First-principles data

[r²SCAN] Ti3Se4 (P63/m): enthalpy of formation = -1.37 eV/atom
[r²SCAN] Mg0.867Pt0.133S (Fm-3m), random alloy: enthalpy of formation = -1.42 eV/atom
[r2SCAN+U] La2NiPt0.75Ti0.25O6 (P21/c), disordered solid solution: enthalpy of formation = -2.66 eV/atom
[r2SCAN+U] Co1 Nb1 O4 (C2/m): enthalpy of formation = -2.21 eV/atom